Computed values

Ba8Hf3Ta4O24 (100) surface in Cmmm, no. 65 | r²SCAN | surface formation energy 1.22 J/m²
In2Ga3Sb3As2 in Imm2, (010) surface | r2SCAN+rVV10 | surface formation energy 0.67 J/m²
Fe3Zn2B (211) surface in P4132, no. 213 | r²SCAN | surface formation energy 2.12 J/m²
potassium nitrate (11-26) surface in R-3c, no. 167 | r2SCAN+rVV10 (remark: perhaps lowered by a distortion) | surface formation energy 0.21 J/m²
ThSiC2 (112) surface in I-42d, no. 122 | r²SCAN (remark: may be polar) | surface formation energy 1.54 J/m²
Be4BCl3F8 (010) surface in Amm2, no. 38 | r²SCAN | surface formation energy 0.52 J/m²
Ni2PtSi6 (13-3) surface in C2/c, no. 15, nonmagnetic calculation | r²SCAN | surface formation energy 1.10 J/m²
Ag2BeSnS4 in I-42m, (001) surface | r²SCAN | surface formation energy 0.53 J/m²
ordered Cu3Ta0.2Nb0.8S4 (01-15) surface in R3m, no. 160 | r²SCAN | surface formation energy 0.52 J/m²
chalcopyrite zinc tin arsenide (110) surface in I-42d, no. 122 | r2SCAN+rVV10 | surface formation energy 0.80 J/m²
Zn2PtO4 in P4122, (210) surface | r²SCAN | surface formation energy 1.64 J/m²
Ho2ScHfRe6Os2 (11-20) surface in P3m1, no. 156 | GGA-PBEsol | surface formation energy 2.72 J/m²
orthorhombic triiron boride (110) surface in Pnma, no. 62 | r²SCAN | surface formation energy 2.65 J/m²
BiBeO(PO4) in P21/c, no. 14, (011) surface plane | r²SCAN | surface formation energy 0.53 J/m²
Al2(CN2)3 (100) surface in C2/m, no. 12 | r²SCAN | surface formation energy 0.49 J/m²
SrZn5 (20-21) surface in P6/mmm, no. 191 | r²SCAN | surface formation energy 0.93 J/m²
CaPd5 (0001) surface in P6/mmm, no. 191 | r²SCAN | surface formation energy 1.45 J/m²
Sr5O2(AsO3)(AsO4) in P21, no. 4, (010) surface plane | r²SCAN (remark: perhaps lowered by a distortion) | surface formation energy 0.70 J/m²
CaRh3Ga2 (20-21) surface in P6/mmm, no. 191 | r²SCAN | surface formation energy 1.51 J/m²
silicon diselenide (101) surface in I-42d, no. 122 | r2SCAN+rVV10 | surface formation energy 0.72 J/m²
Sc2Ir3Al9 in C2/c, (31-1) surface | r²SCAN | surface formation energy 1.67 J/m²
ZnAl2SiN4 (110) surface in Pc, no. 7 | r²SCAN (remark: may be polar) | surface formation energy 2.25 J/m²
Na6SeS5 (10-10) surface in P31m, no. 157 | r2SCAN+rVV10 | surface formation energy 0.55 J/m²
PbCdI4 (211) surface in I41/a, no. 88 | r2SCAN+rVV10 (remark: perhaps lowered by a distortion) | surface formation energy 0.19 J/m²
LaScGe in P4/nmm, (001) surface | r²SCAN | surface formation energy 0.69 J/m²
Y6Ni23 (10-10) surface in P3m1, no. 156 | r²SCAN | surface formation energy 1.82 J/m²
Ti4(CN2)N4 (015) surface in Immm, no. 71 | r²SCAN | surface formation energy 1.02 J/m²
Ba2AgAsSe (10-11) surface in P63/mmc, no. 194 | r2SCAN+rVV10 (remark: may be polar) | surface formation energy 0.83 J/m²
CoNi7 (100) surface in Fm-3m, no. 225 | r²SCAN | surface formation energy 2.54 J/m²
LaPd3Si in Imma, (101) surface | r²SCAN | surface formation energy 1.21 J/m²
yttrium monosilicide (010) surface in Cmcm, no. 63 | r2SCAN+rVV10 | surface formation energy 0.95 J/m²
MgBAsO5 (100) surface in P21/c, no. 14 | r²SCAN | surface formation energy 1.07 J/m²